Ti3Ir2NiGa3 (P-62m)
functional: HSE06
density of states within about 0.4 eV of the Fermi level: 0.146 states/eV per atom

SrAu2P (I-4m2)
functional: r²SCAN
density of states within about 0.4 eV of the Fermi level: 0.393 states/eV per atom

HgAsP (P3m1), Sn substituting for P, 1 in 9
functional: rVV10
density of states within about 0.4 eV of the Fermi level: 0.136 states/eV per atom

Nb<sub>2</sub>FePd (No. 123), nickel at the iron position, 12.5% Ni
functional: r²SCAN
density of states within about 0.4 eV of the Fermi level: 0.866 states/eV per atom

Ba<sub>4</sub>Ni (No. 43), neutral vacant barium site (14-fold site), 30-atom cell
functional: PBEsol
density of states within about 0.4 eV of the Fermi level: 1.017 states/eV per atom

ScRh<sub>4</sub>Ga<sub>3</sub> (No. 47), neutral vacant gallium site (next to 6 Ga and 8 Rh), 32-atom cell
functional: r²SCAN
density of states within about 0.4 eV of the Fermi level: 0.270 states/eV per atom

ScAsTe (P4/nmm), neutral Sc interstitial, 24-atom cell
functional: PBEsol
density of states within about 0.4 eV of the Fermi level: 0.195 states/eV per atom

Co<sub>2</sub>Al<sub>5</sub> (No. 194)
functional: revTPSS
remark: doubtful: the average over energy may be far from the value at the Fermi level itself, and can even change the other way
density of states within about 0.4 eV of the Fermi level: 0.281 states/eV per atom

Mg6Pt5Au (P2/m)
functional: SOGGA11
density of states within about 0.4 eV of the Fermi level: 0.239 states/eV per atom

TiMo<sub>3</sub>N<sub>4</sub> (No. 194), oxygen at the nitrogen position (next to 6 Mo), 1 in 16
functional: PBEsol
density of states within about 0.4 eV of the Fermi level: 0.454 states/eV per atom

Ba<sub>3</sub>LaFe<sub>2</sub>O<sub>9</sub> (No. 164), neutral vacant oxygen site (5-fold site), 30-atom cell
functional: PBEsol
density of states within about 0.4 eV of the Fermi level: 0.362 states/eV per atom
spin polarisation near the Fermi level: -66.52 %
net spin moment of the cell: 10.13 μB
largest spin moment on one atom: 2.595 μB

W<sub>2</sub>TiMoS<sub>8</sub> (No. 156), bismuth at the molybdenum position, 1 in 4
functional: HSE12s
density of states within about 0.4 eV of the Fermi level: 0.167 states/eV per atom

Ca<sub>2</sub>Mg<sub>3</sub>Ag (No. 194)
functional: r²SCAN
density of states within about 0.4 eV of the Fermi level: 0.587 states/eV per atom

Ta2AlC MAX phase (P63/mmc), Mn substituting for Al, 25% Mn
functional: WC
density of states within about 0.4 eV of the Fermi level: 0.379 states/eV per atom

YCuP (No. 194), neutral yttrium interstitial, 24-atom cell
functional: PBEsol
density of states within about 0.4 eV of the Fermi level: 0.345 states/eV per atom

Mg10LaPd2 (P-1), neutral Mg vacancy (10-fold site), 26-atom cell
functional: AM05
density of states within about 0.4 eV of the Fermi level: 0.546 states/eV per atom